formula & space group & functional & result \\
\hline
YRhGe & Pnma & DFT (r2SCAN) & root-mean-square Fermi velocity 4.14 10⁵ m/s \\
Ag3Zn5Al3 & P3m1 & DFT (r2SCAN) & root-mean-square Fermi velocity 9.80 10⁵ m/s; plasma frequency along a 6.78 eV; plasma frequency along b 6.78 eV; plasma frequency along c 6.02 eV \\
D03 TaW$_{3}$ & - & DFT (r2SCAN) & root-mean-square Fermi velocity 8.44 10⁵ m/s \\
Sn$_{4}$Sb & R-3m & DFT (r2SCAN) & root-mean-square Fermi velocity 10.98 10⁵ m/s; plasma frequency along a 7.24 eV; plasma frequency along b 7.24 eV; plasma frequency along c 6.22 eV \\
Ta$_{3}$C$_{2}$S$_{2}$ & R-3m & DFT (r2SCAN) & root-mean-square Fermi velocity 3.15 10⁵ m/s; plasma frequency along a 3.33 eV; plasma frequency along b 3.33 eV; plasma frequency along c 2.26 eV; mean plasma frequency within the layers in r2SCAN 3.33 eV \\
antifluorite Be$_{2}$Si & - & DFT (r2SCAN) & root-mean-square Fermi velocity 6.24 10⁵ m/s; plasma frequency along a 3.18 eV; plasma frequency along b 3.18 eV; plasma frequency along c 3.18 eV \\
MnFe$_{2}$B$_{4}$ & Immm & DFT (r2SCAN) & root-mean-square Fermi velocity 2.99 10⁵ m/s; plasma frequency along a 3.26 eV; plasma frequency along b 2.59 eV; plasma frequency along c 2.01 eV \\
Sc$_{3}$TiTa & Pnma & DFT (r2SCAN) & root-mean-square Fermi velocity 1.80 10⁵ m/s; plasma frequency along a 1.90 eV; plasma frequency along b 1.42 eV; plasma frequency along c 0.93 eV \\